cubic P4Sc3Y (space group Pm-3m) | PET-OMAD-S (machine-learned potential) | volume: 19.2 Å³/atom